Calculated properties

- NaPd3Ge2 (space group Imma, orthorhombic), cobalt substituting for palladium (site 2 of 2), 1 in every 18 substituted: DFT-PBEsol density of states N(E) averaged over approximately E_F ± 0.4 eV 0.297 states/eV per atom
- MgCdSSe (space group P3m1), (11-20) surface, 8.3 Å film: DFT-HSE06 IP 6.8 eV
- CaZn2Al2 (space group I4/mmm, tetragonal), neutral calcium on the aluminum site, 25 atoms per supercell, pure elements as reference: DFT-HSE06 (remark: doubtful: it includes the strain energy of another functional's geometry) defect formation energy 1.8 eV
- Ga2Al3AsSb4 (space group Cm, monoclinic), (010)-oriented surface, 6.4 Å slab: rMS-RPBEl (remark: doubtful: it includes the strain energy of another functional's geometry) γ_surf 0.5 J/m²
- K5RbBr6 (space group Cm, monoclinic): DSH computed band gap 7.6 eV
- InAuNiSn (space group C2/m, monoclinic), (010)-oriented surface, 4.1 Å slab: r2SCAN+rVV10 electron work function 4.5 eV
- GeBrAt (space group P3m1), Te substituting for At, 1 in 9: rev-vdW-DF2 substitution energy E_sub 1.3 eV
- Ta4MoSi3C8 (space group P3m1, trigonal), neutral silicon-site vacancy (site 2 of 3), supercell of 48 atoms: r2SCAN+SOC density of states N(E) averaged over approximately E_F ± 0.4 eV 0.357 states/eV per atom